Formula  Case  Theory  Remark  Result
one molybdenum atom on an unsupported 1H-WS₂ monolayer with a pair of sulfur vacancies stacked directly above one another in the two faces  activated state for permeation through the membrane  r2SCAN+rVV10  -  distance from the sheet's mid-plane 0.45 Å; net Bader charge of Mo 0.17 e; Hirshfeld magnetic moment of Mo 0.00 Bohr magnetons; net spin moment 0 Bohr magnetons; shortest Mo–W interatomic distance 2.22 Å; shortest Mo–S interatomic distance 2.65 Å
Ga single atom on pristine 2D hexagonal bilayer SiO₂, free-standing  as adsorbed  r2SCAN+rVV10  this method missed its lab check  distance from the sheet's mid-plane 3.30 Å